Within RPBE ΔSCF on r2SCAN+rVV10 geometries, a Cl atom (bonded to W, and to 2 Rh of the surface; Cl-W 2.89 Å, Cl-surface Rh 2.43 to 2.45 Å) of intact adsorbed WOCl4 on bare Rh(111) surface (at a coverage of 1.01/nm²) (remark: its lab check passed, but had no case like this; partly dissociated, with a bond stretched by over 18%; at best metastable, as a reacted form is lower) is found to have a core-level Cl 2p3/2 binding energy (from the Fermi level, calibrated to one measured line) of 198.43 eV.

Within r2SCAN ΔSCF on r2SCAN+rVV10 geometries, a Cl atom (bonded to Al; Cl-Al 2.07 Å) of intact adsorbed AlCl3 on Si(100)-(2×1):F with F–Si–Si–F dimers (at a coverage of 0.85/nm²) (remark: its lab check passed, but had no case like this; at best metastable, as a reacted form is lower) is found to have a core-level Cl 2p3/2 binding energy (from the vacuum level of the adsorbate-free surface, calibrated to one measured line) of 205.16 eV.

Within PBEsol ΔSCF on r2SCAN+rVV10 geometries, a Cl atom (bonded to W, and to 2 Cu of the surface; one of 2 alike) of intact adsorbed WCl5 on bare Cu(111) (coverage 1.14 per nm²) (remark: its lab check passed, but had no case like this; may be in another magnetic state) is found to have a core-level Cl 2p3/2 binding energy (from the Fermi level, calibrated to one measured line) of 198.42 eV.

A Cl atom (in Cl5Si2; bonded to Si; one of 5 alike) of reacted Si2Cl6 (split into Cl5Si2 (on P) and Cl (on In)) on bare, unpassivated (110) InP (at a coverage of 0.68/nm²) was studied in PBEsol ΔSCF on r2SCAN+rVV10 geometries (remark: its lab check passed, but had no case like this; other products may be lower), where its core-level Cl 2p3/2 binding energy (from the vacuum level of the adsorbate-free surface, calibrated to one measured line) equals 204.81 eV.

Within RPBE ΔSCF on r2SCAN+rVV10 geometries, a Cl atom (in Cl2Mo; bonded to Mo, and to 3 Ta of the surface) of reacted MoCl5 (split into Cl2Mo (on Ta) and 3 × Cl (on Ta)) on bare θ-TaN(0001), ending in Ta (at a coverage of 1.12/nm²) (remark: its lab check passed, but had no case like this; the surface is metastable, as it has a lower form; other products may be lower) is found to have a core-level Cl 2p3/2 binding energy (from the Fermi level, calibrated to one measured line) of 200.72 eV.

Within HSE06 ΔSCF on r2SCAN+rVV10 geometries, a Cl atom (in ClMoO2; bonded to Mo, and to Y of the surface) of reacted MoO2Cl2 (split into ClMoO2 (on O and Y) and Cl (on Y)) on Y₂O₃(111) (bixbyite, hydroxylated, bridging OH: 3.1 nm⁻²) (at a coverage of 0.52/nm²) (remark: its lab check passed, but had no case like this; other products may be lower) is found to have a core-level Cl 2p3/2 binding energy (from the vacuum level of the adsorbate-free surface, calibrated to one measured line) of 202.67 eV.

A Cl atom (in Cl2Ti; bonded to Ti, and to 2 Zn of the surface) of the adsorbed product of the step TiCl3* → TiCl2* + Cl* (earlier: TiCl4 dissociates at its bond to Cl) on ZnO(101̄0) (wurtzite, clean surface) (at a coverage of 0.75/nm²) was studied in PBEsol ΔSCF on r2SCAN+rVV10 geometries (remark: its lab check passed, but had no case like this; the product may have lower forms), where its core-level Cl 2p3/2 binding energy (from the vacuum level of the adsorbate-free surface, calibrated to one measured line) equals 204.61 eV.

Within PBEsol ΔSCF on r2SCAN+rVV10 geometries, a Cl atom (bonded to Ta, and to 2 W of the surface; one of 2 alike) of intact adsorbed TaCl5 on bare W(110) surface (at a coverage of 0.88/nm²) (remark: its lab check passed, but had no case like this; partly dissociated, with a bond stretched by over 18%; at best metastable, as a reacted form is lower) is found to have a core-level Cl 2p3/2 binding energy (from the Fermi level, calibrated to one measured line) of 199.25 eV.

Within HSE06 ΔSCF on r2SCAN+rVV10 geometries, a Cl atom (bonded to 2 Zr of the surface) of reacted SiH3Cl (split into SiH3 (on O) and Cl (on Zr)) on bare monoclinic-phase ZrO₂ (1̄11) substrate (at a coverage of 0.75/nm²) (remark: its lab check passed, but had no case like this; other products may be lower) is found to have a core-level Cl 2p3/2 binding energy (from the vacuum level of the adsorbate-free surface, calibrated to one measured line) of 203.25 eV.

A Cl atom (bonded to 3 Pd of the surface) of the adsorbed product of the step WCl5 → WCl4* + Cl* on bare Pd(111) surface (at a coverage of 0.95/nm²) was studied in r2SCAN ΔSCF on r2SCAN+rVV10 geometries (remark: its lab check passed, but had no case like this; the product may have lower forms), where its core-level Cl 2p3/2 binding energy (from the Fermi level, calibrated to one measured line) equals 197.96 eV.

Within HSE06 ΔSCF on r2SCAN+rVV10 geometries, a Cl atom (bonded to Mo; one of 2 alike) of intact adsorbed MoO2Cl2 on zinc-blende ZnS(110) with as many H₂S as top-layer Zn, one in three dissociated to SH and H (at a coverage of 0.82/nm²) (remark: its lab check passed, but had no case like this; the surface is metastable, as it has a lower form) is found to have a core-level Cl 2p3/2 binding energy (from the vacuum level of the adsorbate-free surface, calibrated to one measured line) of 203.55 eV.

Within r2SCAN ΔSCF on r2SCAN+rVV10 geometries, a Cl atom (bonded to C of the surface) of reacted AlCl3 (split into AlCl2 (on O) and CH3Cl (with CH3 from the slab, with no bond to the surface)) on α-cristobalite SiO2(101) with 4.9 OCH3 per nm² (coverage 0.61 per nm²) (remark: its lab check passed, but had no case like this; other products may be lower) is found to have a core-level Cl 2p3/2 binding energy (from the vacuum level of the adsorbate-free surface, calibrated to one measured line) of 204.35 eV.

An added Cl atom (bonded to 1 Si at 2.00 Å; 4.9 Å into the amorphous SiO2 from the interface) at a Si dangling bond (backed by three O) with added Cl (charge 0; 4.6 Å into the amorphous SiO2 from the interface) in a stack of SiO₂ on Si₀.₇₅Ge₀.₂₅(110) biaxially strained to the Si lattice constant was studied in PBEsol ΔSCF on HSE06 geometries (remark: atoms' shifts narrowly missed their lab check; one small model of the interface), where its core-level Cl 2p3/2 binding energy (from the valence band maximum of Si0.75Ge0.25, calibrated to one measured line) equals 199.82 eV.

Within PBEsol ΔSCF on r2SCAN+rVV10 geometries, a Cl atom (in Cl4Ta; bonded to Ta, and to In of the surface; Cl-Ta 2.85 Å, Cl-surface In 2.52 Å) of reacted TaCl5 (split into Cl4Ta (on In and O) and Cl (on In)) on clean bixbyite In₂O₃(111) surface (at a coverage of 0.56/nm²) (remark: its lab check passed, but had no case like this; other products may be lower) is found to have a core-level Cl 2p3/2 binding energy (from the vacuum level of the adsorbate-free surface, calibrated to one measured line) of 203.45 eV.

A Cl atom (in Cl4Mo; bonded to Mo) of the adsorbed product of the step MoCl5 → MoCl4* + Cl* on bare Ir(111) (coverage 0.98 per nm²) was studied in RPBE ΔSCF on r2SCAN+rVV10 geometries (remark: its lab check passed, but had no case like this; the product may have lower forms), where its core-level Cl 2p3/2 binding energy (from the Fermi level, calibrated to one measured line) equals 197.88 eV.

Within RPBE ΔSCF on r2SCAN+rVV10 geometries, a Cl atom (bonded to 3 Pt of the surface) of adsorbed atomic Cl on bare Pt(111) (coverage 0.94 per nm²) is found to have a core-level Cl 2p3/2 binding energy (from the Fermi level, calibrated to one measured line) of 198.58 eV.

An added Cl atom (bonded to 1 Si at 2.01 Å; 4.9 Å into the amorphous SiO2 from the interface) at a Si dangling bond (backed by three O) with added Cl (charge 0; 4.6 Å into the amorphous SiO2 from the interface) in a stack of SiO₂/Si(110) was studied in HSE06 ΔSCF (remark: atoms' shifts narrowly missed their lab check; one small model of the interface), where its core-level Cl 2p3/2 binding energy (from the valence band maximum of Si, calibrated to one measured line) equals 199.15 eV.

Within r2SCAN ΔSCF on r2SCAN+rVV10 geometries, a Cl atom (bonded to Si and Co of the surface; one of 2 alike) of reacted SnCl4 (split into Cl2Sn (on Co and Si) and 2 × Cl (on Co and Si)) on bare CoSi2(111), ending in a Si-Co-Si trilayer (coverage 0.91 per nm²) (remark: its lab check passed, but had no case like this; other products may be lower) is found to have a core-level Cl 2p3/2 binding energy (from the Fermi level, calibrated to one measured line) of 198.86 eV.

A Cl atom (bonded to Si, and to Hf of the surface; Cl-Si 2.14 Å, Cl-surface Hf 2.96 Å) of intact adsorbed SiMeCl3 on hydroxyl-covered monoclinic HfO₂(1̄11) with OH densities of 2.3 nm⁻² (terminal) and 2.3 nm⁻² (bridging) (at a coverage of 0.76/nm²) was studied in HSE06 ΔSCF on r2SCAN+rVV10 geometries (remark: its lab check passed, but had no case like this; at best metastable, as a reacted form is lower), where its core-level Cl 2p3/2 binding energy (from the vacuum level of the adsorbate-free surface, calibrated to one measured line) equals 204.95 eV.

A surface Cl atom (bonded to In of the adsorbate; 1.5 Å above the adsorbate-free surface's top heavy atom) beside reacted InMe3 (split into CH3ClIn (with Cl from the slab, on Si) and C2H6 (with no bond to the surface)) on Si₀.₅Ge₀.₅(100)-(2×1) with the dangling bond of every dimer atom saturated by one Cl (at a coverage of 0.82/nm²) was studied in HSE06 ΔSCF on r2SCAN+rVV10 geometries (remark: its lab check passed, but had no case like this; one random arrangement of the alloy; other products may be lower), where its core-level Cl 2p3/2 binding energy (from the vacuum level of the adsorbate-free surface, calibrated to one measured line) equals 203.25 eV.

A Cl atom (in Cl2MoO2; bonded to Mo; one of 2 alike) of reacted MoO2Cl2 (turned into Cl2FMoO2 (with F from the slab, on F and Sn)) on fluorinated rutile SnO2(110), with 4.7 terminal F and 4.7 bridging F per nm² (coverage 0.78 per nm²) was studied in HSE06 ΔSCF on r2SCAN+rVV10 geometries (remark: its lab check passed, but had no case like this; other products may be lower), where its core-level Cl 2p3/2 binding energy (from the vacuum level of the adsorbate-free surface, calibrated to one measured line) equals 204.72 eV.